1. gaseous Al(CF3), name: (trifluoromethyl)aluminium: ωB97M-V//ωB97X-D3(BJ) Al 3p share of the extra electron's orbital in the relaxed anion 95 %, root-mean-square radius of the extra electron's orbital in the relaxed anion 2.6 Å
2. gaseous AlHI2, name: hydridodiiodoaluminium: ωB97M-V//ωB97X-D3(BJ) Al 3p share of the extra electron's orbital in the relaxed anion 41 %, Al 3s share of the extra electron's orbital in the relaxed anion 25 %, I 5p share of the extra electron's orbital in the relaxed anion 21 %, H 1s share of the extra electron's orbital in the relaxed anion 6 %, share of the extra electron's orbital in the relaxed anion that lies outside the free atoms' occupied shells 7 %, root-mean-square radius of the extra electron's orbital in the relaxed anion 2.2 Å